{"formula": "CaGdCuS3", "sg": "Cmcm", "xc": "r2SCAN + SOC", "Gd orbital magnetic moment (spin quantization axis along a) [Bohr magnetons]": 0.020, "m_orb(Gd) for M ∥ b [Bohr magnetons]": 0.021}
{"formula": "LiCrHfS4", "sg": "Imma, #74", "xc": "r2SCAN + SOC", "m_orb(Cr) for M ∥ b [Bohr magnetons]": -0.018, "Cr orbital magnetic moment (spin quantization axis along a) [Bohr magnetons]": -0.017}
{"formula": "Ta3CrGa2C2", "sg": "P3m1, #156", "xc": "r2SCAN + SOC", "m_L(Cr) with spins along the c direction [Bohr magnetons]": 0.014, "Cr orbital magnetic moment (spin quantization axis along a) [Bohr magnetons]": 0.020}
{"formula": "Pd8Pt2Cu", "sg": "C2/m", "xc": "r2SCAN + SOC", "orbital moment of Pt with magnetisation in the [−0.32 0 1] direction [Bohr magnetons]": 0.131, "m_orb(Pt) for M ∥ b [Bohr magnetons]": 0.114}